Computed values

When the reaction C-H* + RuO4 → C-(RuO4·H)* on a-SiO2 surface terminated by 4.1 Si-CH3 nm⁻² (1.45 nm² supercell) is calculated with r2SCAN+rVV10 (remark: one patch of a glass that a learned potential made; the slab may have a lower form), the H-O distance at the transition state (a bond that the reaction forms) is 1.13 Å, the O-C distance at the transition state (a bond that the reaction forms) is 2.19 Å, the C-H distance at the transition state (a bond that the reaction breaks) is 1.45 Å, the lower bound on the transition state's imaginary frequency is 492 cm-1 and the zero-point correction to the transition-state energy (relative to the separated reactants) is -0.08 eV. When the gas-phase dissociative ionization e⁻ + RhMeCl → RhMe⁺ + Cl + 2 e⁻ is calculated with CCSD(T)//ωB97X-D3(BJ) (remark: not checked against measurements; spin-contaminated), the thermochemical threshold energy at 0 K is 11.17 eV.